Computed values

Within GGA-PBEsol, FeSeS (P2/m) (m/n superlattice, m = 1, n = 1) is found to have a volume of 14.6 Å³ per atom.
Al3CuNi (P3m1) was studied in GGA-PBE, where its volume equals 14.4 Å³ per atom.